[r2SCAN+rVV10] bare (111) slab of bixbyite-phase In2O3, F atom (bonded to 3 In of the surface) of reacted WF6 (split into F5W (on In and O) and F (on In)), surface concentration Γ = 0.56 nm⁻² (remark: other products may be lower): distance from F to the nearest surface In atom = 2.22 Å, d_max(F–In) to the surface = 2.31 Å, z coordinate relative to the highest non-hydrogen atom of the slab without adsorbate = 0.0 Å
[RPBE//rev-vdW-DF2] surface step Ti(CH3)Cl3* + SiCl3* → Ti(CH3)Cl2* + SiCl4* at the (131) surface of C54-phase TiSi2 with mixed Si/Ti termination (axes a < b < c) (remark: this method puts whole depositions too far uphill): reaction energy relative to isolated adsorbed species, without coadsorbate interactions = 1.03 eV
[r2SCAN on HSE06 geometries] monoclinic HfO2, Lu_Hf–Zr_Hf center, charge +1, spin 1, about C1 symmetry, nucleus: Lu with 7 O at 2.13 to 2.43 Å, part of the defect, 2.25 Å from the atom with the most spin (remark: the isotropic part lacks core polarization): ¹⁷⁵Lu isotropic hyperfine coupling constant A_iso = -10.3 MHz, anisotropic ¹⁷⁵Lu hyperfine constant b (A∥ = a + 2b) = 4.15 MHz
[harmonic transition-state theory on optB88-vdW//rev-vdW-DF2] reaction Al(CH3CH(CH2)CH3)3* → Al(CH3CH(CH2)CH3)2* + CH3CH(CH2)CH3* on Al/Cu-terminated η2-CuAl(001) (axes b < c < a) (remark: the same calculation in rev-vdW-DF2 missed its lab check on barriers): log10 of the reverse reaction rate per site in s⁻¹ at unit coverages and 300 °C = 6.1, log₁₀ of the surface reaction probability per collision from the gas phase at 300 °C = 0.0
[r2SCAN] non-crystalline In-Zn oxide of metal composition In:Zn = 1:1, In atom (bonded to 6 O; 3.09 Å from the defect) at interstitial H (charge +1; as a hydroxyl; nearest metals In at 2.6 Å, In at 2.7 Å, In at 2.7 Å, In at 2.8 Å and In at 2.9 Å) (remark: such values missed their lab check, which had only other elements; a learned potential made the glass): ¹¹⁵In C_Q = 150 MHz, electric field gradient asymmetry parameter = 0.38
[LAK on r2SCAN geometries] non-crystalline In–Ga–Zn oxide with [In]:[Ga]:[Zn] = 2:3:1, Ga atom (bonded to 4 O; 3.43 Å from the defect) at an O vacancy (charge 0; the missing O was bonded to 1 In, 2 Ga and 1 Zn; nearest metals In at 1.6 Å, Ga at 1.7 Å, Ga at 2.3 Å, Zn at 2.8 Å and Ga at 3.4 Å) (remark: such values missed their lab check; a learned potential made the glass): ⁷¹Ga quadrupole coupling constant (C_Q) = 17.2 MHz
[rev-vdW-DF2//r2SCAN+rVV10] GaN(0001) (0.75 ML NH2 and 0.25 ML NH3 filling the Ga top sites) + 7.6 HCl adsorbed per nm², removal of one surface atom as GaCl3(g), surface area of 1.05 nm² per cell (remark: not checked against measurements; a rebuilt layer, which a real surface needn't reach; an upper bound; the polar slab has an unscreened field): removal energy at the easiest site found, with any ligands taken from the surface = 3.48 eV
[r2SCAN ΔSCF on r2SCAN+rVV10 geometries] bare Pt(111) slab, surface Pt atom (bonded to 9 Pt, and to W of the adsorbate; 0.1 Å above the adsorbate-free surface's top heavy atom; one of 3 alike) beside the adsorbed product of the step WCl4* → WCl3* + Cl* (earlier: WCl5 dissociates at its bond to Cl), surface concentration Γ = 0.94 nm⁻² (remark: its lab check passed, but had no case like this; the program warned about the relaxation's electronic state; the product may have lower forms): BE(Pt 4f7/2) relative to the Fermi edge with single-line experimental calibration = 71.46 eV, Pt 4f7/2 core-level shift with respect to the substrate line = 0.40 eV, initial-state contribution to the Pt 4f7/2 core-level shift relative to the substrate peak = 0.11 eV, final-state contribution to the Pt 4f7/2 core-level shift relative to the substrate peak = 0.29 eV